DFT results

1. NdAuGe (space group P6₃mc, no. 186): r²SCAN mean Nd Bader volume 19.9 Å^3, mean Au Bader volume 26.1 Å^3, mean Ge Bader volume 22.1 Å^3
2. Fe3Cr12S20 (space group P-1): r²SCAN shear modulus 48.3 GPa, modulus of elasticity 120 GPa, Poisson ratio 0.25, calculated density 4.01 g/cm³, inverse volume compressibility 78.5 GPa, universal elastic anisotropy (AU) 0.29
3. C₁₄H₁₂CdN₄OS₂ (space group C2/c, no. 15): r2SCAN+rVV10 Vzz at the Cd nucleus 8.88 ×10²¹ V/m², Cd-site field-gradient asymmetry parameter 0.40, Vzz at the O nucleus 18.0 ×10²¹ V/m², O-site field-gradient asymmetry parameter 0.92, magnitude of the O quadrupole coupling constant 11.1 MHz, highest nuclear quadrupole resonance frequency of oxygen 2.98 MHz
4. RbNiThS₃ (space group Cmcm, no. 63): r2SCAN+rVV10 ΔE_hull 30 meV/atom, atomisation energy per atom 5.18 eV atom⁻¹, calculated density 5.14 g/cm³, energy of formation including the spin-orbit interaction -1.621 eV atom⁻¹
5. Ca₃Zn₂Ge₂ (space group C2/m, no. 12): r²SCAN bulk modulus B 47 GPa
6. MgPd₂ (space group C2/m, no. 12): r²SCAN second-order elastic constant C11 188 GPa, second-order elastic constant C12 116 GPa, second-order elastic constant C13 77.9 GPa, second-order elastic constant C22 176 GPa, second-order elastic constant C23 94.7 GPa, second-order elastic constant C33 217 GPa
7. Rb₂U₃SnS₈ (space group R3m, no. 160): r2SCAN+rVV10 Vzz at the Sn nucleus -8.82 ×10²¹ V/m², Sn-site field-gradient asymmetry parameter 0.00
8. PdSn(BO3)2 (space group P-1): r²SCAN ΔHf -1.87 eV atom⁻¹
9. ZrCoAs (space group F-43m): r²SCAN me* 1.60 mₑ
10. Sr₂CeTi₂O₇ (space group I4/mmm, no. 139): r2SCAN+U minimum Ti–O interatomic distance 1.95 Å, minimum Sr–O interatomic distance 2.46 Å, minimum Ce–O interatomic distance 2.70 Å
11. Mg₃Cu₄Ga₂ (space group C2/m, no. 12): r²SCAN 450 nm reflectance 54 %, 550 nm reflectance 72 %, 633 nm reflectance 78 %, 650 nm reflectance 79 %
12. Co₅O₈ (space group C2, no. 5): r2SCAN+U net spin moment 0.00 μB per atom
13. CoMn₂Se₄ (space group C2/m, no. 12): r²SCAN ΔHf -0.61 eV atom⁻¹
14. ZnSc₆S₄ (space group Cmcm, no. 63): r²SCAN imaginary part of the interband dielectric function at 3 eV 5.6, imaginary part of the interband dielectric function at 5 eV 5.2
15. TlMnNpCl₆ (space group P3̄1c, no. 163): r2SCAN+U+rVV10 shifted to the HSE06 gap ordinary refractive index at 589 nm 1.81, refractive index n in the crystallographic c direction at λ = 589 nm 1.78
16. SrO (space group P6₃/mmc, no. 194): r²SCAN second-order elastic constant C11 163 GPa, second-order elastic constant C12 58.5 GPa, second-order elastic constant C13 48.7 GPa, second-order elastic constant C33 193 GPa, second-order elastic constant C44 45.9 GPa
17. Sr₂HfGeO₆ (space group P4/mmm, no. 123): r2SCAN shifted to the HSE06 gap long-wavelength refractive index 1.95, high-frequency dielectric constant 3.80, n(589 nm) 1.98, static electronic birefringence 0.014, birefringence value (Δn) at λ = 589 nm 0.015, νd 43
18. KCoSbF₆ (space group P3, no. 143): HSE06 calculated direct gap Eg^dir 4.90 eV, calculated band gap with SOC 4.80 eV
19. Li₂MgVO₄ (space group P2/m, no. 10): r2SCAN+U me* 5.40 mₑ
20. C2H2BClF3N (space group P-1): r2SCAN+rVV10 me* 19.00 mₑ
21. CaRhZnGa₂ (space group I4̄m2, no. 119): r²SCAN average volume per atom 18.2 Å³ per atom
22. Nb₃SeBr₆Cl (space group P3m1, no. 156): r2SCAN+rVV10 in-plane (ab) hole effective mass 7.7 mₑ, effective mass of holes in the c direction 7.5 mₑ
23. Y₂VB₆ (space group P6/mmm, no. 191): r²SCAN ⟨ε2^inter⟩ (800–2500 nm) 16
24. Fr₂AgCoF₆ (space group Immm, no. 71): r2SCAN+U average Fr Bader charge 0.94 e, average Ag Bader charge 0.82 e, average Co Bader charge 1.95 e, average F Bader charge -0.78 e
25. ScMgRhSn (space group F4̄3m, no. 216): r²SCAN ratio of bulk modulus to shear modulus 3.04, longitudinal sound velocity 4.89 km/s, shear wave velocity 2.34 km/s, mean acoustic wave velocity 2.63 km/s, T_Debye 300 K, minimal lattice thermal conductivity (k_min) 0.78 W/(m·K)
26. Nd3NiGaS7 (space group P63): r²SCAN mean combined spin moment of each Ni atom and the polarization it induces 2 μB
27. La2Pt4Ga3Bi (space group P-4m2): r²SCAN 5d orbital population per La atom (occupied states) 2.0, occupied La 5d band centre relative to EF -2.83 eV, 4f orbital population per La atom (occupied states) 0.2, occupied La 4f band centre relative to EF -2.12 eV, 5d orbital population per Pt atom (occupied states) 9.0, occupied Pt 5d band centre relative to EF -3.53 eV
28. Mn₂NiRh₅ (space group Pbam, no. 55): r²SCAN 3d orbital population per Mn atom (occupied states) 5.5, occupied Mn 3d band centre relative to EF -2.77 eV, 3d orbital population per Ni atom (occupied states) 8.8, occupied Ni 3d band centre relative to EF -1.73 eV, 4d orbital population per Rh atom (occupied states) 8.3, occupied Rh 4d band centre relative to EF -2.83 eV
29. CuRhS2 (space group P21/m): HSE06 calculated bandgap 1.61 eV
30. AlAsO₃ (space group R3̄, no. 148): r2SCAN+rVV10 ratio of bulk modulus to shear modulus 1.52, longitudinal sound velocity 5.15 km/s, shear wave velocity 3.05 km/s, mean acoustic wave velocity 3.38 km/s, T_Debye 435 K, minimal lattice thermal conductivity (k_min) 1.2 W/(m·K)
31. Hg2PuF8 (space group C2): r²SCAN Nv at 300 K 5.1e+20 per cm³, energy separation to the next valence band of the same spin 0.04 eV, energy separation between the spin-up and spin-down valence-band maxima 0.83 eV
32. Mn₂HfSe₄ (space group P4₁22, no. 91): r²SCAN Nv at 300 K 1.2e+19 per cm³, energy separation to the next valence band of the same spin 0.00 eV, energy separation between the spin-up and spin-down valence-band maxima 0.25 eV